First-principles data

Compound, Space group, Method, Rigidity modulus [GPa], Young modulus [GPa]
α-cadmium sulfate, "Pmn2₁, #31", r2SCAN, 29, 77
Fe2V4O13, P21/c, r2SCAN+U, 29, 70
W₃₁Zn, "Fm3̄m, #225", r2SCAN, 154, 397
Li2C2, Immm, r2SCAN, 30, 74
BaZn₂O₃, "Immm, #71", PBEsol, 54, 143
V2Rh5Si, P4/mmm, r2SCAN, 90, 242
Rh₂ZnAl, "P4/mmm, #123", r2SCAN, 105, 270
Y₄Ti₃SnO₁₄, "R3̄m, #166", r2SCAN+U, 108, 275
BaSrGdBiO₆, "P1̄, #2", r2SCAN+rVV10, 63, 162
CaNi₅Sb₃, "Cmcm, #63", r2SCAN, 23, 63
Nb₂B₃, "Cmcm, #63", r2SCAN, 221, 527
Be2Sn2AsP3, C2, r2SCAN, 53, 129
SrHgIn₃, "I4mm, #107", r2SCAN+rVV10, 21, 55
Lu3HfN4, Cmmm, r2SCAN, 169, 401
aluminum monotelluride, "P3̄m1, #164", r2SCAN+rVV10, 15, 37
EuCuH₃, "Pm3̄m, #221", r2SCAN, 49, 123
CuPtS₂, "Pmna, #53", r2SCAN, 23, 64
Sr₄Ca₃HgCo₄(PO₄)₈, "P1, #1", r2SCAN+U, 38, 98
alphaII-vanadyl phosphate, -, r2SCAN+rVV10, 52, 119
Pr₂NbSbO₈, "I4̄m2, #119", r2SCAN, 40, 107
Sc₆SiS₅, "C2/m, #12", r2SCAN, 62, 154
HgCdAsCl, "Pmma, #51", r2SCAN+rVV10, 10, 26
Pr₂BeSb₄, "P4̄m2, #115", r2SCAN, 34, 87
Sc₂Zn₂In, "P4/mbm, #127", r2SCAN, 39, 101
D022 NbAl3, I4/mmm, r2SCAN+rVV10, 116, 273
LaB₂O₄Cl, "P1̄, #2", r2SCAN+rVV10, 39, 101
Ti₁₁Se₄, "C2/m, #12", r2SCAN, 71, 179
Y₃Ga, "Pm3̄m, #221", r2SCAN, 31, 76
Ta₂Mn₃Ru, "P6₃/mmc, #194", r2SCAN, 111, 276
KNaCdP₂O₇, "P2₁/c, #14", r2SCAN, 15, 37
ScTeSe, "Cmcm, #63", r2SCAN+rVV10, 14, 38
Kurrol's salt (sodium metaphosphate), "P2₁/c, #14", r2SCAN+rVV10, 25, 62